First-principles data

compound, symmetry, functional, result
Co₃AuSi₆, #166, DFT (r2SCAN), C11 243 GPa; C12 155 GPa; C13 85.8 GPa; C33 370 GPa; C44 27.6 GPa; C14 -2.0 GPa
VPd₅Ag₂, #139, DFT (r2SCAN), C11 208 GPa; C12 127 GPa; C13 137 GPa; C33 197 GPa; C44 78.6 GPa; C66 81.8 GPa